Simulation summary

When cubic AlFe4GeO8 (space group P2_13) is calculated with r²SCAN, the net spin moment is 1.21 μ_B/atom.
We ran r²SCAN on Sc3N (space group I4/mmm) and found that its average volume per atom is 18.1 Å³ per atom.
We ran r²SCAN on rhombohedral AcGeNi2 (space group R-3m) and found that its net spin moment is 0.00 μ_B/atom.
When CsAg (space group Fm-3m) is calculated with r²SCAN, the formation energy per atom is 0.17 eV/atom.
When CaSnN2 (space group I-42d) is calculated with r²SCAN+rVV10, the formation energy per atom is -0.62 eV/atom.
When orthorhombic Fe6In4MnO18Ti (space group P2_12_12) is calculated with r²SCAN+U, the bulk elastic modulus is 186 GPa.
We ran r²SCAN on the (110) surface of MnGeN2 (space group Pna21) and found that its VBM depth below vacuum is 4.30 eV.
We ran r²SCAN on hexagonal Se5Sr3Zr (space group P-6m2) and found that its average volume per atom is 31.4 Å³ per atom.
We ran r²SCAN on orthorhombic Au2BiSi3 (space group Cmcm) (spin-restricted) and found that its average volume per atom is 22.3 Å³ per atom.
We ran r²SCAN+rVV10 on monoclinic Cu2S4Zn3 (space group C2) and found that its net spin moment is 0.00 μ_B/atom.
When trigonal Ba2CoO4Zn (space group P3_121) is calculated with r²SCAN+U, the formation energy per atom is -2.21 eV/atom.
When orthorhombic As5GaNi6 (space group Pmmn) is calculated with r²SCAN+rVV10, the average volume per atom is 13.8 Å³ per atom.